Computed values

HfZrO4 (hafnium zirconate) (space group Pc, monoclinic), silicon atom occupying a hafnium lattice site neighboring the oxygen vacancy (Si_Hf–V_O), polar orthorhombic phase, Hf and Zr in alternate (001) planes, charge +1, spin 1/2, on the O site with 2 Hf and 2 Zr at a mean 2.19 Å, about C1 symmetry, nucleus: Zr with 6 O at 2.06 to 2.27 Å, 3.4 Å from the atom with the most spin by PBEsol on HSE06 geometries (remark: not checked against measurements; this charge is never the stable one) => quadrupolar coupling constant of ⁹¹Zr 47.8 MHz
monoclinic zirconium(IV) oxide, nickel atom occupying a zirconium lattice site (Ni_Zr), charge -2, spin 1, about C1 symmetry, nucleus: Zr with 7 O at 1.97 to 2.33 Å, 3.8 Å from the atom with the most spin by DD-PBE0 on HSE06 geometries (remark: not checked against measurements) => quadrupolar coupling constant of ⁹¹Zr -22.2 MHz
monoclinic hafnium(IV) oxide, zirconium atom occupying a hafnium lattice site neighboring interstitial oxygen (Zr_Hf–O_i), charge -1, spin 1/2, about C1 symmetry, nucleus: Zr with 8 O at 2.06 to 2.38 Å, part of the defect, 2.35 Å from the atom with the most spin by PBEsol on HSE06 geometries (remark: this charge is never the stable one) => quadrupolar coupling constant of ⁹¹Zr -33.4 MHz, spin density integrated over the atom's Voronoi cell -0.003 electrons
zircon (ZrSiO4), silicon vacancy (V_Si), charge 0, spin 1, about C1 symmetry, nucleus: Zr with 8 O at 1.97 to 2.37 Å, 4.27 Å from the atom with the most spin by r2SCAN on HSE06 geometries (remark: a lower, rearranged state exists; the state is in doubt) => quadrupolar coupling constant of ⁹¹Zr -43.9 MHz, spin density integrated over the atom's Voronoi cell 0.004 electrons